Simulation summary

[r2SCAN] Eu2InSbO7 in Imma: electron effective mass along the c axis = 8.9 m_e, electron m* (∥ b) = 9.1 m_e, electron effective mass along [100] = 9.8 m_e
[r2SCAN] Y2Ir5P2 (yttrium iridium phosphide) in P4/mmm: imaginary dielectric function ε2 (interband only) at 0.5 eV = 32, imaginary dielectric function ε2 (interband only) at 0.75 eV = 42, imaginary dielectric function ε2 (interband only) at 1 eV = 23, imaginary dielectric function ε2 (interband only) at 1.25 eV = 27, imaginary dielectric function ε2 (interband only) at 1.5 eV = 31, imaginary dielectric function ε2 (interband only) at 2 eV = 27